When a (11-20) slab of CoOsBaO6 in P312, trigonal (slab thickness = 5.1 Å) is calculated with HSE06, the ionization energy is 7.23 eV.

We ran HSE12s on the (110) surface of LaOH in F-43m (11.9 Å film) and found that its ionization energy is 5.09 eV.

We ran r2SCAN+D3(BJ)-ATM on a (100) slab of Cd4MgS3Te2 in I-4m2, tetragonal (slab thickness = 8.6 Å) and found that its ionization energy is 5.68 eV.

We ran LDA on a sheet of SnTeS4 in Pmn21 (1 layer) and found that its ionization energy is 6.01 eV.